Computed values

Task: estimate the rev-vdW-DF2 result for the reaction Mo(CH2CHCCH2)* → Mo* + CH2CHCCH2* on Mo(110).
Answer: length of the breaking Mo-C bond in the transition state 3.82 Å, magnitude of the imaginary frequency at the transition state in the rigid-slab approximation 58 cm-1, net charge on the adsorbate at the saddle point (Bader partitioning) -1.42 e and ZPE correction to E_a,fwd 0.00 eV